DFT results

crystal; case; method; remark; result
atomic O adsorbed on Ni-terminated δ-Ni2Si(100) (axes b < a < c); -; rev-vdW-DF2; -; "q_ads (Bader) -1.30 e; adsorption-induced work function change at a coverage of one adsorbate per 1.05 nm² 0.24 eV; highest harmonic vibrational frequency of the adsorbate 684 1/cm"
B2H6 on AlN(0001), top Al atoms three-quarters NH2-terminated and one-quarter NH3-terminated; adsorbed as the whole molecule, 1.00 per square nanometre; r²SCAN+rVV10; the slab has an unscreened polarization field; "adsorbate net charge from Bader analysis -0.02 e; change in vacuum level on adsorption 0.10 eV"
CHCO on O-precovered Rh(111) (6.0 O/nm²); periodic surface cell of 1.01 square nanometres; rev-vdW-DF2; -; "q_ads (Bader) -0.20 e; work function change upon adsorption, ΔΦ 0.02 eV; highest harmonic vibrational frequency of the adsorbate 2984 1/cm"
Mg(EtCp)2 adsorbed on hydroxylated α-Al2O3(0001), with 15.3 bridging OH per nm²; coverage 0.73 per nm², intact; r²SCAN+rVV10; partly dissociated, with a bond stretched by over 18%; "adsorbate net charge from Bader analysis 0.15 e; change in vacuum level on adsorption 1.81 eV"
benzaldehyde adsorbed on bare Mo(110); adsorbed as the whole molecule, 0.89 per square nanometre; r²SCAN+rVV10; -; "adsorbate net charge from Bader analysis -1.69 e; adsorption-induced work function change -0.62 eV"
adsorbed NH3 on fluorinated bixbyite-phase In2O3(111) with a bridging F density of 3.4 nm⁻²; adsorbed as the whole molecule, 0.56 per square nanometre; r²SCAN+rVV10; -; "adsorbate net charge from Bader analysis 0.13 e; change in vacuum level on adsorption -0.43 eV"
WOCl4 adsorbed on Ru(0001), with a full layer of H in fcc hollows; coverage 0.99 per nm², intact; r²SCAN+rVV10; -; "adsorbate net charge from Bader analysis -0.20 e; adsorption-induced work function change 0.71 eV"
Al(CH3)2 on Al/Ni-terminated NiAl(110) with 8.5 preadsorbed CO per nm²; periodic surface cell of 0.94 square nanometres; rev-vdW-DF2; -; "q_ads (Bader) 0.93 e; work function change upon adsorption, ΔΦ -0.58 eV; highest harmonic vibrational frequency of the adsorbate 3014 1/cm"
AlMe3 adsorbed on hydroxylated monoclinic HfO2(-111), with 2.3 terminal OH, 2.3 bridging OH and 2.3 H2O per nm²; adsorbed as the whole molecule, 0.76 per square nanometre; r²SCAN+rVV10; a bond of the surface opens; "adsorbate net charge from Bader analysis 0.04 e; change in vacuum level on adsorption 0.39 eV"
H adatom on the Ir(111) surface with an initial CH3 areal density of 7.8 nm⁻²; periodic surface cell of 1.03 square nanometres; rev-vdW-DF2; -; "q_ads (Bader) -0.07 e; work function change upon adsorption, ΔΦ 0.02 eV; highest harmonic vibrational frequency of the adsorbate 2210 1/cm"
TiNF adsorbed on N/Ti-terminated TiN(100); -; rev-vdW-DF2; -; "q_ads (Bader) -0.63 e; adsorption-induced work function change at a coverage of one adsorbate per 1.07 nm² 0.71 eV; highest harmonic vibrational frequency of the adsorbate 731 1/cm"
GaCl3 adsorbed on amorphous InGaZnO4 with 6.9 OH per nm²; coverage 0.86 per nm², intact; r²SCAN+rVV10; "one small patch, and a learned potential made the glass; the surface is metastable, as it has a lower form; at best metastable, as a reacted form is lower in r2SCAN+rVV10"; "adsorbate net charge from Bader analysis -0.10 e; change in vacuum level on adsorption 0.63 eV"